InGaBP3 (space group P6_3mc, no. 186), (0001) biaxial strain, ε = -1% by r2SCAN+rVV10 -> volume 18.5 Å^3/atom
Zr3AgZn2 (space group P4/mmm, no. 123), (001) biaxial strain, ε = -0.8% by DFT (PBEsol) -> volume 18.4 Å^3/atom